Calculated properties

V<sub>5</sub>B<sub>6</sub> (Cmmm) by DFT (r2SCAN) → bulk elastic modulus 291 GPa
FeSn<sub>3</sub> (Cmce) by DFT (r2SCAN) → bulk elastic modulus 58 GPa
GdZnAsO (P4/nmm) by DFT (r2SCAN) → bulk elastic modulus 81 GPa
LiPt<sub>7</sub> (Fm-3m) by DFT (r2SCAN) → bulk elastic modulus 242 GPa
Sc<sub>2</sub>Zn<sub>3</sub> (Cmcm) by DFT (r2SCAN) → bulk elastic modulus 82 GPa
ZrNi<sub>2</sub>Zn<sub>3</sub> (P6/mmm) by r²SCAN+rVV10 → bulk elastic modulus 153 GPa
Sr<sub>2</sub>ZnAl<sub>7</sub> (P-4m2) by DFT (r2SCAN) → bulk elastic modulus 58 GPa
YMn2Si2 (I4/mmm, no. 139) by DFT (r2SCAN) → bulk elastic modulus 128 GPa